- rhombohedral VNi in No. 166: RPA@PBEsol (remark: doubtful: it includes the strain energy of another functional's geometry) ΔE relative to the CsCl-type structure 42.82 meV/atom